Simulation summary

- aqueous [AuBr2(H2O)2]⁺, square planar, singlet: ωB97M-V/SMD//B3LYP-D4 with no outer waters Au charge in Knizia's intrinsic atomic orbital scheme 1.17 e, average net charge per Br ligand from IAO population analysis -0.30 e, mean net charge per inner-sphere water molecule in the intrinsic atomic orbital basis 0.21 e, most positive H atomic charge (IAO) 0.464 e
- [Au(NO3)(H2O)](aq), linear, singlet, ligand bound by 1 O; ligand, in any protonation state: nitrate: ωB97M-V/SMD//B3LYP-D4 with no outer waters Au charge in Knizia's intrinsic atomic orbital scheme 0.59 e, q_IAO(NO3 ligand) -0.77 e, sum of IAO atomic charges over the coordinated water molecule 0.19 e, most positive H atomic charge (IAO) 0.455 e